formula  space group  system  theory  remark  ΔE$_f$ [eV]
ZrSc$_3$O$_6$  P2$_1$/m  neutral O monovacancy ($\mathrm{V_{O}}$) (site 2 of 6), 40-site supercell, all Δμ = 0 relative to the elemental phases  r2SCAN meta-GGA  -  7.18
Ir3Ni7  C2/m  neutral H interstitial, 30-atom cell, Ir-rich  HSE06 hybrid DFT  doubtful: it includes the strain energy of another functional's geometry  0.10
CuAu$_3$Mg  C2/c  neutral Cu-on-Mg antisite defect ($\mathrm{Cu_{Mg}}$), 30-site supercell, all Δμ = 0 relative to the elemental phases  r2SCAN+SOC  doubtful: it includes the strain energy of another functional's geometry  1.27
GaScY$_6$N$_8$  P2/m  neutral N monovacancy ($\mathrm{V_{N}}$) (site 1 of 4), 32-site supercell, all Δμ = 0 relative to the elemental phases  SevenNet-0 (machine-learned potential)  -  3.05
Rb2CdZn2S4  C2/m  neutral Cd-on-Zn antisite, 36-atom cell, from the pure elements  DFT (PBEsol)  -  0.45
Ni$_2$PdRhGe$_2$  P4mm  neutral Rh monovacancy ($\mathrm{V_{Rh}}$), 24-site supercell, all Δμ = 0 relative to the elemental phases  DFT-LDA  doubtful: it includes the strain energy of another functional's geometry  1.20
W$_2$GeSi$_3$  P2$_1$/m  neutral W monovacancy ($\mathrm{V_{W}}$) (next to 2 Ge and 8 Si), 24-site supercell, all Δμ = 0 relative to the elemental phases  PET-OMat-S (machine-learned potential)  -  3.05
ZrHf$_2$Co$_6$Si$_6$  C2/m  neutral Co-on-Si antisite defect ($\mathrm{Co_{Si}}$) (site 1 of 3), 30-site supercell, all Δμ = 0 relative to the elemental phases  DFT (PBEsol)  -  2.07